{"formula": "trigonal Co5Si2", "sg": "P-3m1, #164", "xc": "DFT-r2SCAN", "strain at the best match to Si(111) that keeps its symmetry [%]": 0.5, "smallest cell that fits Si(111) within 2% [Å²]": 13, "strain at the best simple match to Si(111) that keeps its symmetry [%]": 0.5, "strain at the best simple match to Si(111) [%]": 0.5}